Computed values

| Compound | Symmetry | System | Method | Remark | Result |
|---|---|---|---|---|---|
| V2ScN2Br | P-6m2, No. 187 | - | PBEsol | - | heat of formation -1.09 eV atom⁻¹ |
| HfSeTe | - | two-dimensional crystal | PBEsol+SOC | doubtful | electron work function 4.81 eV |